Calculated properties

LDA gives KGaHg2 [F-43m] (on the lattice of KIn2Ga) a calculated energy gap of 0.0 eV. vdW-DF2 gives RhPt3O8 [P2/m] a mean atomic volume of 12 Å³ per atom. PBE+D3 gives Au6CSi2 [P-62m] (at 4 GPa) a DOS within ~0.2 eV of E_F of 0.378 states/eV per atom. r2SCAN gives TiVO4 [P21/c] (+1% biaxial strain in the (001) plane) (remark: doubtful) a DOS within ~0.4 eV of E_F of 0.342 states/eV per atom and a spin polarization near E_F of 97.67 %. PBEsol gives ordered AlAs0.5Sb0.5 [P3m1] a lattice parameter a of 4.176 angstrom, a c-axis length of 6.889 angstrom, a density of 4.000 g/cc, an average nearest-neighbor distance ⟨d_NN⟩ of 2.520 angstrom, a shortest Sb–X distance (X in the first shell) of 2.613 angstrom and a largest Sb–ligand distance in the first coordination shell of 2.669 angstrom. Experimentally, unstrained YTiO3 (phase not stated) has a saturation moment per atom of 0.168 μB (single crystal, 4.2 K). PBE gives YTiO3 [P63/mmc] (on the lattice of YScO3) a net spin moment of 0.0 Bohr magnetons per atom. PET-MAD-S 1.6 (machine-learned potential) gives Hf2Ag [I4/mmm] a mean atomic volume of 20 Å³ per atom. PET-OMat-S (machine-learned potential) gives La2MgIn9 [P-3m1] (-1.5% biaxial strain in the (0001) plane) a strain energy E_s of 3.046 meV atom⁻¹ and an avg. in-plane stress (+ = tension) of -1.326 GPa. PBEsol gives TlCuMnN2 [P-4m2] a calculated energy gap of 0.0 eV. PBE gives Al4NAs3 [R3m] a mean atomic volume of 20 Å³ per atom. PET-OMAD-S (machine-learned potential) predicts that HgAg3 [Pm-3m] has a longitudinal wave speed c_L in a polycrystal of 3.559 km/s, a speed of sound (shear waves, polycrystal) of 1.671 km/s and a θ_D from the mean sound velocity of 215.7 K. MACE-MPA-0 (machine-learned potential) gives W2MoO9 [Cmmm] (+1% biaxial strain in the (001) plane) a strain energy E_s of 3.917 meV atom⁻¹ and an avg. in-plane stress (+ = tension) of 3.938 GPa.